First-principles data

When a sheet of NiNb2S4Se2 (C2/m) (2 layers) is calculated with r2SCAN+D3(BJ), the mean nearest-neighbour distance is 2.343 Å, the distance between the outermost atomic planes is 9.375 Å and the avg. interlayer spacing is 5.970 Å. When a (100)-oriented ordered ZnS0.25Te0.75 surface (I-42m, tetragonal) (film thickness 11.8 Å) is calculated with HSE06, the mean nearest-neighbour distance is 2.434 Å, the slab thickness between the outermost nuclei is 9.462 Å and the separation of the closest pair of atoms is 2.223 Å.